Computed values

Compound  Space group  System  Theory  Atomic volume [Å3/atom]
CrFeB8  P2/m  -1.2% biaxial strain in the (001) plane  PBEsol  7
rhombohedral NbTaNa$_2$O$_6$  R3  +0.75% [0001] uniaxial strain  SevenNet-l3i5 (machine-learned potential)  12